(11-20) Cd4ZnSe5 surface (R3m), 8.5 Å thin film | optPBE-vdW | valence band maximum below the vacuum level: 5.9 eV
K5RbBr6 (Cm) | r2SCAN | average electron effective mass: 0.39 m₀
SrMg4Zn (Pmma), neutral Sr-on-Mg antisite (next to 8 Mg, 2 Sr and 2 Zn), 24-atom cell, from the pure elements | SCAN (remark: doubtful: it includes the strain energy of another functional's geometry) | formation energy E_f: 0.7 eV
(100) La3NiCu3 surface (C2/m), 10.0 Å thin film | HSE06 | electronic DOS in a window of about ±0.2 eV centered on the Fermi energy: 0.744 states/eV per atom
(010) LiSrAs surface (Pnma), 6.7 Å thin film | PBEsol | valence band maximum below the vacuum level: 3.3 eV
RbPt2Se3 (R-3m), substitutional P impurity at the Se site (P_Se), substituted fraction x = 1/12 | HSE06 | calculated largest Eg near the Fermi energy: 0.568 eV | calculated HOMO-LUMO energy gap ΔEHL: 0.000 eV
(101) Sr2Cu surface (I4/mcm), 7.7 Å thin film | PBEsol | workfunction: 2.5 eV
NbWO4 (I4_1md) | PET-OMat-S (machine-learned potential) (remark: doubtful: it relaxed to a cell whose proportions differ from the given one's by over 8%) | compression modulus: 187 GPa
HfZr3V2N6 (P-1), neutral vacant Zr site (Va_Zr) (site 2 of 2), 24-atom simulation cell | PBEsol+DMFT | maximum dynamically screened moment of a d shell in the paramagnetic state: 2.168 μB | largest instantaneous d-shell magnetic moment: 2.536 μB
Sc5As4Se (I4/m) | PET-OMat-S (machine-learned potential) | V/N: 21 Å^3/atom
NaFeH3 (P6_3/mmc) | PBEsol (remark: without LO-TO splitting) | ω_max(Γ): 1423 cm-1
Rh4Zn2SnSi (P4/mmm), substitutional Sb impurity at the Sn site (Sb_Sn), substituted fraction x = 1/4 | PET-MAD-S 1.6 (machine-learned potential) | substitution energy E_sub: 0.5 eV
In7As2Sb5 (C2/m), substitutional Si impurity at the As site (Si_As), substituted fraction x = 1/6 | PBEsol (remark: doubtful: it relaxed to a cell whose proportions differ from the given one's by over 8%) | substitution energy E_sub: 1.0 eV
K3AuSn4 (Pmmn), neutral vacant Sn site (Va_Sn) (site 2 of 2), 32-atom supercell, elemental reference states | PBEsol | formation energy E_f: 1.5 eV
La2Zr2GeO9 (C2/m) | AM05 (remark: doubtful: it includes the strain energy of another functional's geometry) | formation energy: -3.2 eV atom⁻¹
(100) KMnSb surface (P4/nmm), 6.8 Å thin film | PBEsol (remark: not the ground state) | surface energy σ: 0.4 J m⁻²